DFT results

## TiSi2C3 (space group P3m1), biaxially strained by -0.5% in the (10-10) plane
RS-DDH results
calculated minimum direct energy gap: 1.827 eV

## Cr2MoFe (space group Fm-3m)
MACE-MPA-0 (machine-learned potential) results
remark: not the ground state
B0: 216 GPa

## AlGa3SbAs3 (space group Pm)
HSE06 results
average volume per atom: 24 Å3/atom

## Ba2Cu2STeSe (space group Cm), biaxially strained by +1% in the (001) plane
r2SCAN results
average volume per atom: 26 Å3/atom